clean beta-phase Si3N4(10-10) substrate after HBr adsorption (molecularly adsorbed at 0.76 per nm²) was studied in rev-vdW-DF2//r²SCAN+rVV10 (remark: not checked against measurements; at best metastable, as a reacted form is lower in r2SCAN+rVV10), where its energy of adsorption, negative when adsorption is favorable equals -0.66 eV. An N atom (in C6H16HfN2; bonded to 2 C and Hf, and to Zr of the surface) of the adsorbed product of the step O-H* + O-Hf(NEtMe)3* → (O)2Hf(NEtMe)2* + HNEtMe (earlier: Hf(NEtMe)4 binds at O-H and loses NEtMe as HNEtMe) on hydroxylated monoclinic ZrO2(001), with 7.5 bridging OH per nm² (coverage 0.93 per nm²) was studied in PBEsol ΔSCF on r²SCAN+rVV10 geometries (remark: its lab check passed, but had no case like this; the product may have lower forms), where its N 1s core-level binding energy (CLBE, from the surface's pre-adsorption vacuum level, aligned to one measured peak) equals 402.81 eV. Within LDA, Mg/Nb-codoped Hf0.5Zr0.5O2 in the antipolar Pbca phase, 6.25 cation% Mg and 12.5 cation% Nb (fully relaxed Hf13Zr13Nb4Mg2O64 supercell, one special quasi-random structure) (remark: not checked against measurements) is found to have a total energy relative to the ferroelectric orthorhombic phase (Pca21) of -11.7 meV per formula unit. one Pt_N substitutional defect in the outermost atomic plane of the ε-TaN(10-11) surface with N termination (relaxed Pt position: off-site) was studied in BEEF-vdW on rescaled rev-vdW-DF2 geometries (remark: the same calculation in rev-vdW-DF2 missed its lab check on pure metals), where its substitutional formation energy of Pt on the N site relative to bulk Pt and NH3(g) − 3/2 H2 equals 0.87 eV and its E_segr from a like site at 4.8 Å depth to this site (negative if exothermic) equals -5.72 eV. A freestanding 1.29-nm-diameter nanowire oriented along the [100] direction of Al3Ti [I4/mmm] (D0₂₂ structure, 32 atoms per repeat, Al24Ti8, 300 K, current along the wire axis) was studied in PBEsol on rescaled r²SCAN geometries (remark: not checked against measurements), where its conductance in the ballistic limit equals 6.10 G₀, its Sharvin conductance per unit area equals 0.362 ×10¹⁵ S/m², its ballistic conductance per area normalized to the bulk value equals 0.659, its σ/σ_bulk (same constant τ) equals 0.256 and its majority-spin fraction of the ballistic conductance equals 56 %. Within r²SCAN, an O atom (neighbours Zn at 1.84 Å (which has 3 O), Zn at 1.98 Å (4 O), Zn at 2.00 Å (4 O), Zn at 2.02 Å (4 O); 3.3 Å from the defect) at an O vacancy (charge +2; the missing O was bonded to 4 Zn; nearest metals Zn at 2.4 Å, Zn at 2.5 Å, Zn at 2.7 Å, Zn at 2.8 Å and Zn at 3.2 Å) in a-Ga-Zn-O (cation ratio Ga:Zn = 1:2) (remark: not checked against measurements; a learned potential made the glass; without the cell's charged background, about 0.2 eV higher per unit of positive charge; with the core hole its sign may differ) is found to have an initial-state O 1s core-level shift (CLS) from the mean O binding energy in the defect-free film of 0.64 eV and an O 1s binding energy shift without final-state effects, relative to the same atom in the absence of the defect of 0.41 eV. The etch step *Ta + *OH + HCl(g) + H2O(g) → *Ta-Cl + H2O(g) + H2O(g) (HCl turning OH into H2O, with H2O as the proton's relay) on OH-terminated amorphous Ta2O5 (4.7 OH nm⁻²) (one Ta whose initial Ta–O distances are 1.90, 1.90, 1.90, 2.04, 2.09, 2.10 Å, in a 1.27 nm² cell) was studied in HSE06-D3(BJ)//r²SCAN+rVV10 (remark: not checked against measurements; a higher saddle may lie on the way; one patch of a glass that a learned potential made; the saddle covers only a later part of the step; the saddle covers only part of the step; the surface is metastable, as it has a lower form), where its activation energy of the reverse reaction starting from the adsorbed products equals 0.08 eV. Within HSE06 on r²SCAN geometries, a Ga atom (bonded to 5 O; to 4 O without the defect; 2.74 Å from the defect) at an O vacancy (charge +2; the missing O was bonded to 1 In, 1 Ga and 1 Zn; nearest metals Zn at 2.2 Å, In at 2.4 Å, Ga at 2.7 Å, Ga at 3.2 Å and Ga at 3.8 Å) in amorphous phase of In-Ga-Zn-O with 1:4:1 cation stoichiometry (remark: such values missed their lab check; a learned potential made the glass) is found to have a ⁷¹Ga quadrupolar coupling constant C_Q of 24.1 MHz.